{"compound": "pre-reaction complex of the gas-phase ligand exchange MoI4 + Al(CH3)3 → Mo(CH3)I3 + Al(CH3)2I", "system": "total spin 1", "method": "PBE0-D3(BJ)//ωB97X-D3(BJ)", "remark": "not checked against measurements", "H − H(separated reactants) at 298 K [kJ mol⁻¹]": -27.5}
{"compound": "Cu(111) (clean surface)", "system": "bis(ethylcyclopentadienyl)ruthenium adsorbed on a full inhibitor layer of HCOOH (bound by HCOOH → CHO2* + ½ H2; 6.7 per nm²), less one molecule per cell,, A = 1.48 nm² per cell", "method": "optB88-vdW//r²SCAN+rVV10", "remark": "not checked against measurements", "molecular adsorption energy, E(surface + molecule) − E(surface) − E(molecule) [eV]": -1.15}
{"compound": "(110) face of silicon with one hydrogen atom chemisorbed on each outermost atom", "system": "band of the bend of SiH bonded to three Si (8 modes per cell) at the reacting site after the step Si-H* + MoO2Cl2 → Si-MoO2Cl* + HCl, in-plane cell area of 1.3 nm²", "method": "r²SCAN+rVV10", "remark": "not checked against measurements; this method's intensities are noisy on Si and Ge, and weak ones by twofold or more; the product may have lower forms", "infrared intensity per cell for polarization perpendicular to the surface [km/mol]": 4.6}
{"compound": "transition state of the gas-phase protolysis IrCp(CO)2 + HI → IrI(CO)2 + CpH", "system": "reaction path with spin multiplicity 1", "method": "ωB97X-D3(BJ)", "length of the breaking Ir–C bond [Å]": 2.25, "Mayer bond order of the breaking Ir–C bond": 1.78, "length of the breaking H–I bond [Å]": 2.08, "Mayer bond order of the breaking H–I bond": 0.46, "forming Ir–I bond length [Å]": 3.67, "Mayer bond order (MBO) of the Ir–I bond being formed": 0.14}
{"compound": "H interstitial in amorphous In-Ga-Zn-O (In:Ga:Zn = 1:3:6)", "system": "E_F at the CBM, referenced to ½H2", "method": "HSE06 hybrid DFT", "remark": "a learned potential made the glass; not checked against measurements", "standard deviation of the defect formation energy across sites (q = +1) [eV]": 0.22, "std. dev. of ΔE_f among defect sites (charge state -1, only hydride sites kept at -1) [eV]": 0.33}
{"compound": "dissociation of adsorbed C2H5 into adsorbed C2H4 and an adsorbed H atom on Si-terminated IrSi(011) (axes b < a < c)", "method": "harmonic transition-state theory on rev-vdW-DF2", "remark": "this method missed its lab check on barriers", "log10(k_f/s⁻¹) at 200 °C": 0.2, "log10(k_f/s⁻¹) at 300 °C": 2.4, "log10(k_f/s⁻¹) at 400 °C": 4.0, "log10 of the reverse reaction rate per site in s⁻¹ at unit coverages and 300 °C": 6.5}
{"compound": "bare Rh(111) slab", "system": "Si atom (in C2H6ClSi; bonded to 2 C and Cl, and to Rh of the surface) of reacted SiMe2Cl2 (split into C2H6ClSi (on Rh) and Cl (on Rh)), surface coverage 1.01 nm⁻²", "method": "PBEsol ΔSCF on r²SCAN+rVV10 geometries", "remark": "its lab check passed, but had no case like this; other products may be lower", "binding energy E_b of the silicon 2p3/2 level with respect to the Fermi energy after calibration to one experimental line [eV]": 99.99}
{"compound": "3C-SiC", "system": "substitutional Cu on the C site (Cu_C), q = +3, off-site relaxation to a geometry resembling Cu_i + neighboring vacancy, w/o free-carrier scattering", "method": "HSE06 (partly with r²SCAN force constants) + T-matrix and Boltzmann transport", "remark": "the same calculation in r2SCAN missed its lab check on dopants that give free carriers; the defect's scattering is probably a little low; may not be converged in the phonon mesh; rough, as it's largely extrapolated to long waves; from a small supercell, whose images affect the defect strongly", "lattice thermal conductivity κ_L (300 K, 1e21 defects/cm³) [W/mK]": 64.3}